Computed values

At the rVV10 level, orthorhombic BiPt4Hf4Sb3 (#42) shows a cell volume per atom of 24.1 Å³/atom.

At the PET-MAD-S 1.6 (machine-learned potential) level, rhombohedral TaSi6C3Ge4 (#160) shows a cell volume per atom of 16.6 Å³/atom.

According to MACE-MPA-0 (machine-learned potential), orthorhombic ordered Zr0.75Ti0.25Se2 (#65) has a cell volume per atom of 26.4 Å³/atom.

According to GAM, tetragonal Al3Co3W2 (#99) has a cell volume per atom of 13.0 Å³/atom.